Computed values

| Crystal | Symmetry | Method | Bare plasma frequency ωpl [eV] | Square root of the mean-square Fermi velocity [×10⁵ m/s] | ρλ [×10⁻¹⁶ Ω m²] | Lowest Drude plasma frequency [eV] | ħω_p (max) [eV] | Resistivity scaling figure of merit ρλ for the best axis [×10⁻¹⁶ Ω m²] |
|---|---|---|---|---|---|---|---|---|
| ScHf2Ru3 | P-3m1 | r2SCAN | 5.29 | 8.05 | 14.5 | 5.16 | 5.34 | 14.2 |
| K4Sc3US8 | R-3m | r2SCAN | 0.44 | 1.59 | 427 | 0.27 | 0.50 | 328 |
| Ca2Ir3As4 | Fmmm | r2SCAN | 2.55 | 2.94 | 24.1 | 2.12 | 3.22 | 16.5 |
| CoRh2Ir | I4/mmm | r2SCAN | 4.06 | 3.14 | 10.3 | 3.90 | 4.14 | 9.96 |
| La2PtAl6Si4 | R-3m | r2SCAN | 3.60 | 6.50 | 25.6 | 1.99 | 4.18 | 19.3 |
| ErRh2B2C | I4/mmm | r2SCAN | 4.69 | 5.53 | 13.6 | 4.38 | 4.83 | 13.0 |
| Zr2ZnAs | Amm2 | r2SCAN | 3.69 | 4.16 | 16.0 | 3.14 | 4.47 | 11.1 |
| Y3Zn8 | Immm | r2SCAN | 5.16 | 5.87 | 11.7 | 4.69 | 5.98 | 8.67 |
| HfNb4In | Cmmm | r2SCAN | 3.75 | 3.90 | 14.6 | 3.47 | 4.00 | 12.4 |
| Zr6Fe2Ga | Immm | r2SCAN | 1.91 | 1.78 | 25.9 | 1.84 | 1.97 | 23.9 |
| Mo2N | Pmm2 | r2SCAN | 2.62 | 2.70 | 20.9 | 1.94 | 3.23 | 13.9 |
| LaPd2AlSn | P4/nmm | r2SCAN | 4.26 | 4.92 | 15.6 | 2.47 | 4.91 | 11.7 |